Within rev-vdW-DF2//r2SCAN+rVV10, the reaction Hf(MeCp)2Me2 → C14H19Hf* + H* (by C-H scission, on the surface's metal atoms; Hf(MeCp)2Me2 = dimethylbis(methylcyclopentadienyl)hafnium) on bare TiN(100) surface (1.78 nm² periodic slab model) (remark: r2SCAN+rVV10 missed its lab check on barriers) is found to have an activation barrier relative to the adsorbed state of 1.54 eV and an energy of the transition state with respect to the separated reactants of 0.56 eV. The reaction RuO4 → RuO3(Cl)* + O* (insertion of its Ru=O into the surface's bond to Cl, with what it took from the surface in brackets, in which further bonds part too) on c(2×2)-Cl phase on Cu(100), half a monolayer in the fourfold hollow sites (1.01 nm² periodic slab model) was studied in r2SCAN+rVV10 (remark: this method missed its lab check on barriers; a higher saddle may lie on the way; the saddle may be that of another motion), where its activation barrier relative to the adsorbed state equals 0.79 eV and its energy of the transition state with respect to the separated reactants equals 0.43 eV. Within r2SCAN+rVV10, the reaction OMe* + MoCl5 → Cl* + MoCl4(OMe) on low-cristobalite SiO2(101) carrying 4.9 surface-bound OCH3 species per nm² (1.63 nm² periodic slab model) (remark: this method missed its lab check on barriers; an approximate top, which may be no true saddle) is found to have an activation barrier relative to the adsorbed state of 1.23 eV and an energy of the transition state with respect to the separated reactants of 0.41 eV. The reaction O-H* + HfCp2Cl2 → O-Hf(C5H5)2Cl* + HCl (HfCp2Cl2 = dichlorobis(cyclopentadienyl)hafnium) on OH-terminated disordered RuO2 layer on Ru(0001) at 3.8 OH/nm², modelling native ruthenium oxide (1.57 nm² periodic slab model) was studied in optB88-vdW//r2SCAN+rVV10 (remark: r2SCAN+rVV10 missed its lab check on barriers; a lower path may exist; includes a rearrangement of the surface; its electronic state is in doubt; one patch of a glass that a learned potential made), where its activation barrier relative to the adsorbed state equals 0.72 eV. The reaction Ru(dmbd)(CO)2* + H2 → Ru(dmbd)(CO)(H2)* + CO on wurtzite CoO(0001) with 5.7 bridging OH per nm² (a model of cobalt's native oxide), carrying the product of Ru(dmbd)(CO)3 → Ru(dmbd)(CO)2* + CO (1.40 nm² periodic slab model) was studied in rev-vdW-DF2//r2SCAN+rVV10 (remark: not checked against measurements; a higher saddle may lie on the way; a lower path may exist; other bonds change too; the ligand could probably leave far faster unaided; this method nearly closes the oxide's gap), where its activation barrier relative to the adsorbed state equals 1.15 eV and its energy of the transition state with respect to the separated reactants equals 1.08 eV. The reaction N-H* + Y(MeCp)3 → N-Y(MeCp)2* + MeCpH (Y(MeCp)3 = tris(methylcyclopentadienyl)yttrium) on amorphous Si3N4 with 4.3 NH2 and 4.3 NH per nm² (1.16 nm² cell) was studied in HSE06-D3(BJ)//r2SCAN+rVV10 (remark: r2SCAN+rVV10 missed its lab check on barriers; its edge-sharing tetrahedra may be unusually reactive; one patch of a glass that a learned potential made; the reference surface relaxed to a lower form; the slab has a lower form), where its activation barrier relative to the adsorbed state equals 1.26 eV and its energy of the transition state with respect to the separated reactants equals -0.33 eV. The reaction C4H11Si* → C4H9* + H2Si* at a full inhibitor layer of butylsilane (bound by SiH3(nBu) → SiC4H11* + ½ H2; 4.7 per nm²) on pristine W(110) (1.48 nm² periodic slab model) was studied in r2SCAN+rVV10 (remark: this method missed its lab check on layers' densities and losses; a higher saddle may lie on the way), where its activation energy barrier equals 2.19 eV. The reaction Ru(tmm)(CO)3 → Ru(tmm)(CO)2* + CO (Ru(tmm)(CO)3 = tricarbonyl(trimethylenemethane)ruthenium) on F-terminated amorphous HfO2 (6.7 F nm⁻²) (1.19 nm² periodic slab model) was studied in rev-vdW-DF2//r2SCAN+rVV10 (remark: r2SCAN+rVV10 missed its lab check on barriers; one patch of a glass that a learned potential made; the slab has a lower form), where its activation barrier relative to the adsorbed state equals 1.70 eV and its energy of the transition state with respect to the separated reactants equals 0.90 eV. Within optB88-vdW//r2SCAN+rVV10, the reaction N-H* + Hf(NEtMe)4 → N-Hf(NEtMe)3* + HNEtMe (Hf(NEtMe)4 = tetrakis(ethylmethylamido)hafnium) on NH2/H-terminated Si(100)-(2×1) (one of each per dimer, all NH2 on the same side of the dimer row) (1.18 nm² periodic slab model) (remark: r2SCAN+rVV10 missed its lab check on barriers; crowded by its periodic images) is found to have an activation barrier relative to the adsorbed state of 0.34 eV and an energy of the transition state with respect to the separated reactants of -0.86 eV. The reaction Ru(EtCp)2 → C14H17Ru* + H* (by C-H scission; Ru(EtCp)2 = bis(ethylcyclopentadienyl)ruthenium) on pristine Rh(111) (0.99 nm² periodic slab model) was studied in optB88-vdW//r2SCAN+rVV10 (remark: r2SCAN+rVV10 missed its lab check on barriers; a higher saddle may lie on the way; crowded by its periodic images; its electronic state is in doubt; r2SCAN+rVV10's magnetism here may be an artefact; the adsorbed molecule has a nearly broken bond), where its activation barrier relative to the adsorbed state equals 0.89 eV. Within HSE06-D3(BJ)//r2SCAN+rVV10, the reaction Ru(C5H5)* + H2 → RuH* + CpH on amorphous WO3 with 4.1 OH per nm² (a model of tungsten's native oxide), carrying the product of O-H* + RuCp2 → O-Ru(C5H5)* + CpH (1.46 nm² periodic slab model) (remark: not checked against measurements; its electronic state is in doubt; one patch of a glass that a learned potential made; the precursor's own reaction is doubtful) is found to have an activation barrier relative to the adsorbed state of 1.19 eV, an energy of the transition state with respect to the separated reactants of 1.08 eV, an energy of the adsorbed products relative to the separated reactants of 0.10 eV, an overall reaction energy, separated reactants to separated products of 3.40 eV and a ΔE_des (gaseous product) of 3.29 eV. The reaction Ru(cymene)(chd·H)* + H2 → Ru(chd·H)(H2)* + cymene (with the co-reactant's H-H bond parted) on product state of O-H* + Ru(cymene)(chd) → O-Ru(cymene)(chd·H)* on amorphous TiO2 with 4.1 OH per nm² (1.46 nm² periodic slab model) was studied in rev-vdW-DF2//r2SCAN+rVV10 (remark: not checked against measurements; a lower path may exist; an approximate top, which may be no true saddle; one patch of a glass that a learned potential made), where its activation barrier relative to the adsorbed state equals 1.72 eV and its energy of the transition state with respect to the separated reactants equals 1.64 eV. Within HSE06-D3(BJ)//r2SCAN+rVV10, the reaction Si-H* + MoOCl4 → Si-Cl* + MoHOCl3 on Si0.5Ge0.5(100)-(2×1):H (1 H per dimer atom) (1.22 nm² periodic slab model) (remark: r2SCAN+rVV10 missed its lab check on barriers; a higher saddle may lie on the way; a lower path may exist; an electron probably moves on adsorption; its electronic state is in doubt; one random arrangement of the alloy) is found to have an activation barrier relative to the adsorbed state of 0.59 eV. Within optB88-vdW//r2SCAN+rVV10, the reaction Ru(EtCp)* + H2 → RuH(EtCp)* + H* (with that H on an atom that held the fragment) on Cu2O(100) with 5.6 bridging OH per nm² (a model of copper's native oxide), carrying the product of O-H* + Ru(EtCp)(NC4H4) → O-Ru(EtCp)* + pyrrole (1.43 nm² periodic slab model) (remark: not checked against measurements; a lower path may exist; the precursor's own reaction is doubtful) is found to have an activation barrier relative to the adsorbed state of 1.10 eV and an energy of the transition state with respect to the separated reactants of 0.97 eV. Within rev-vdW-DF2//r2SCAN+rVV10, the reaction C2H5O* → C2H4 + OH* at a full inhibitor layer of ethanol (bound by EtOH → C2H5O* + H*; 5.1 per nm²) on bare C54-TiSi2(001) (1.57 nm² cell) (remark: r2SCAN+rVV10 missed its lab check on layers' densities and losses; a lower path may exist; the slab has a lower form) is found to have an activation energy barrier of 1.65 eV. The reaction C4H9S* + H* → BuSH at a full inhibitor layer of butanethiol (bound by BuSH + OH* → C4H9S* + H2O; 5.8 per nm²) on hydroxylated hexagonal La2O3(0001), with 10.0 OH per nm² (1.20 nm² cell) was studied in optB88-vdW//r2SCAN+rVV10 (remark: r2SCAN+rVV10 missed its lab check on layers' densities and losses; the slab has a lower form; the surface has many forms, and lower ones may exist), where its activation energy barrier equals 0.67 eV, its E_rxn, adsorbed final state equals 0.53 eV, its reaction energy to the separated products equals 1.51 eV and its ΔE_des (gaseous product) equals 0.98 eV. The reaction [C6H5N]H* + MoO2(acac)2 → [C6H5N]MoO2(acac)* + Hacac (MoO2(acac)2 = bis(acetylacetonato)dioxomolybdenum) at a full inhibitor layer of aniline (bound by aniline + OH* → C6H6N* + H2O; 4.5 per nm²), less one molecule per cell, on amorphous Al2O3 with 7.2×10¹⁴ OH/cm² (1.11 nm² periodic slab model) was studied in HSE06-D3(BJ)//r2SCAN+rVV10 (remark: not checked against measurements; crowded by its periodic images; one patch of a glass that a learned potential made; the slab has a lower form), where its activation barrier relative to the adsorbed state equals 1.84 eV. The reaction Ru(EtCp)2 → Ru(EtCp)* + EtCp* (Ru(EtCp)2 = bis(ethylcyclopentadienyl)ruthenium) on bare c-TaN(100) (distorted) (1.54 nm² periodic slab model) was studied in r2SCAN+rVV10 (remark: this method missed its lab check on barriers; a higher saddle may lie on the way; a structure isn't fully relaxed; the ideal slab's distortion is peculiar to this cell; the saddle may be that of another motion), where its activation barrier relative to the adsorbed state equals 0.89 eV and its energy of the transition state with respect to the separated reactants equals -0.30 eV. The reaction Ru(tmm)(CO)3 → Ru(tmm)(CO)2* + CO (Ru(tmm)(CO)3 = tricarbonyl(trimethylenemethane)ruthenium) on 2×1-reconstructed Ge(100) with both atoms of each dimer terminated by one H apiece (1.28 nm² periodic slab model) was studied in rev-vdW-DF2//r2SCAN+rVV10 (remark: r2SCAN+rVV10 missed its lab check on barriers), where its activation barrier relative to the adsorbed state equals 1.57 eV and its energy of the transition state with respect to the separated reactants equals 1.22 eV. The reaction C5H15N2Si* → CH3* + C4H12N2Si* at a full inhibitor layer of tris(dimethylamino)(methyl)silane (bound by SiMe(NMe2)3 → SiC5H15N2* + C2H6N*; 1.3 per nm²) on pristine Mo(110) (1.54 nm² periodic slab model) was studied in r2SCAN+rVV10 (remark: this method missed its lab check on layers' densities and losses; a higher saddle may lie on the way), where its activation energy barrier equals 0.88 eV. Within r2SCAN+rVV10, the reaction Ru(dmbd)(CO)2* + H2 → Ru(dmbd)(CO)(H2)* + CO on hydroxylated monoclinic ZrO2(-111), with 4.5 bridging OH per nm², carrying the product of Ru(dmbd)(CO)3 → Ru(dmbd)(CO)2* + CO (1.33 nm² periodic slab model) (remark: not checked against measurements) is found to have an activation barrier relative to the adsorbed state of 1.81 eV, an energy of the transition state with respect to the separated reactants of 1.61 eV, an energy of the adsorbed products relative to the separated reactants of 1.23 eV, an overall reaction energy, separated reactants to separated products of 1.37 eV and a ΔE_des (gaseous product) of 0.14 eV.